{"compound": "a free-standing (-201) film of 6 cation layers cut from β (C2/m) Ga2O3", "system": "indexed on a 12.2 × 3.0 × 5.8 Å cell, 2×1 cell, with 1 H2O taken up on each face per 45 Å² cell", "method": "r2SCAN+rVV10", "remark": "not checked against measurements", "mean bond distance from surface O to its 3 nearest-neighbor cations [Å]": 1.89, "mean QTAIM charge of surface O with 3 nearest-neighbour cations [e]": -1.28, "average bond length d_avg between surface OH and its 1 coordinating cation [Å]": 1.79, "average Bader charge on surface OH species coordinated to 1 metal atom [e]": -0.64, "mean metal–ligand bond length of surface OH species attached to 3 metal centres [Å]": 2.07, "mean net Bader charge of OH bridging 3 cations at the surface [e]": -0.64}
{"compound": "lead-doped ZrO2 in the polar Pca2_1 phase, Pb on 6.25% of cation sites with compensating V_O on 3.12% of O sites", "system": "0 GPa, one Zr30Pb2O62 quasirandom supercell, lowest of the unconstrained ferroelectric switching paths found, 32 formula units", "method": "r2SCAN+rVV10", "remark": "not checked against measurements", "ferroelectric switching barrier [meV per formula unit]": 27.0}
{"compound": "Si-I", "system": "substitutional S complexed with O in an interstitial position, charge 0, Cs symmetry, local vibrational mode: the 2nd highest of 2, mostly of atoms other than the defect's O and S", "method": "DFT-r2SCAN", "harmonic wavenumber ν̃ [cm-1]": 533, "harmonic frequency calculated in the 64-atom host supercell with one k-point [cm-1]": 534, "ω_harm (¹⁶O→¹⁸O at defect O) [cm-1]": 532}
{"compound": "isolated neutral Ga–Y diatomic system", "system": "lowest state found, E(AB) − E(A) − E(B)", "method": "scalar-relativistic MP2", "remark": "not checked against measurements", "V(r = 0.9 Å) [eV]": 215.0, "V(r = 1 Å) [eV]": 138.9, "V(r = 1.1 Å) [eV]": 91.30, "V(r = 1.2 Å) [eV]": 60.45, "V(r = 1.3 Å) [eV]": 40.20, "V(r = 1.4 Å) [eV]": 26.86}
{"compound": "Ia-3 phase of In2O3 with tantalum incorporated at 3.12% of its indium sites (9.5×10²⁰ dopants per cm³)", "system": "ordered array of neutral impurities, 6 nearest-neighbor O, pure host's r2SCAN lattice, local symmetry 2, spin-orbit coupling neglected", "method": "HSE06 on r2SCAN geometries", "remark": "not checked against measurements; another form is close in energy, and other methods may prefer it", "VBM shift upon doping, with host-core alignment [eV]": -0.081, "valence-band-edge spectral weight after doping [%]": 90, "atom-projected weight of Ta at the valence band edge EV [%]": 0.0, "CBM shift upon doping, with host-core alignment [eV]": -0.194, "retained spectral weight at the conduction band minimum (CBM) [%]": 99, "tantalum character of the conduction band edge [%]": 0.7}
{"compound": "isolated neutral Br–La diatomic system", "system": "different orbitals for different spins, lowest state found", "method": "scalar-relativistic MP2", "remark": "unlike r2SCAN's", "Nα − Nβ at R = 0.45 Å": 0.00, "Nα − Nβ at R = 1.2 Å": 0.00, "Nα − Nβ at R = 1.3 Å": 2, "Nα − Nβ at R = 1.6 Å": 0.00, "Nα − Nβ at R = 1.8 Å": 0.00, "Nα − Nβ at R = 2 Å": 0.00}
{"compound": "wurtzite GaN with Zn on 6.25% of the cation sites and Mo on 2.08% of the cation sites", "system": "stress-free, one quasi-random Ga44Zn3MoN48 cell, uniform polarization reversal through the layered hexagonal structure", "method": "HSE06 on r2SCAN+rVV10 geometries", "remark": "not checked against measurements", "ferroelectric switching barrier [meV per formula unit]": 430.0}
{"compound": "amorphous In-Zn oxide (In:Zn = 1:5)", "system": "Zn atom (neighbours O at 1.95, 1.96 and 2.00 Å; nearest metal Zn at 2.69 Å; 1.85 Å from the defect) at an O vacancy (charge +1; the missing O was bonded to 4 Zn; nearest metals Zn at 1.8 Å, Zn at 1.9 Å, Zn at 2.0 Å, Zn at 2.5 Å and Zn at 3.2 Å)", "method": "HSE06 on r2SCAN geometries", "remark": "a learned potential made the glass; this form is never the stable one in HSE06", "s-orbital spin population in the atom's PAW sphere [electrons]": 0.029, "p spin population ρp inside the atom's PAW sphere [electrons]": 0.035, "local d spin magnetization in the PAW sphere [electrons]": 0.009}
{"compound": "isolated neutral K–Tl diatomic system", "system": "different orbitals for different spins, lowest state found", "method": "scalar-relativistic r2SCAN", "Nα − Nβ at R = 1.3 Å": 2, "Nα − Nβ at R = 1.4 Å": 2, "Nα − Nβ at R = 1.5 Å": 2, "Nα − Nβ at R = 1.6 Å": 2, "Nα − Nβ at R = 1.8 Å": 2, "Nα − Nβ at R = 2 Å": 2}
{"compound": "missing oxygen atom in amorphous Ga-Zn oxide with an Ga-to-Zn atomic ratio of 1:1", "system": "simulation cell of 162 atoms, sample ID 3", "method": "HSE06 + transition-state theory with r2SCAN prefactors", "remark": "a learned potential made the glass; not checked against measurements", "log₁₀ Dq (cm² s⁻¹), q = +2, at 100 °C": -21.3, "log₁₀ Dq (cm² s⁻¹), q = +2, at 200 °C": -16.7, "log₁₀ Dq (cm² s⁻¹), q = +2, at 300 °C": -13.8, "log₁₀ Dq (cm² s⁻¹), q = +2, at 400 °C": -11.7}
{"compound": "hafnium nitride (HfN)", "space_group": "Fm-3m", "system": "randomly placed S atoms on N sites, 12.0 defects per 100 lattice sites, i.e. 24% of the N sublattice", "method": "DFT-PBEsol", "RMS atomic displacement from lattice sites [Å]": 0.19, "largest principal strain against the perfect crystal at equal volume (in any cell, uncertain by up to 2 points) [%]": 0.6}
{"compound": "gas-phase ion-pair formation e⁻ + InF3(NHMe2) → InF3⁻ + HNMe2⁺ + e⁻", "method": "PBE0-D3(BJ)//ωB97X-D3(BJ)", "remark": "not checked against measurements", "thermochemical threshold at 0 K [eV]": 7.17}